Calculated properties

crystal  space group  system  functional  remark  result
(101)-oriented Hf4CoAg surface  P4/mmm  9.1 Å film  hybrid DFT (HSE06)  doubtful  largest local spin magnetic moment μ_spin 1.669 Bohr magnetons
Mo2IrRh  Pmm2  neutral Rh-on-Mo antisite (site 1 of 2), 32-atom cell, from the pure elements  optPBE-vdW  doubtful: it includes the strain energy of another functional's geometry  formation enthalpy -0.17 eV
Sc10Ga3Bi3  P-62m  neutral interstitial O, 32-atom cell, from the pure elements  SOGGA  doubtful: it includes the strain energy of another functional's geometry  formation enthalpy -5.72 eV
CuCdAlTe3  Cm  (010) surface, 4.3 Å film  DFT (r2SCAN)  -  E_vac − E_CBM 3.13 eV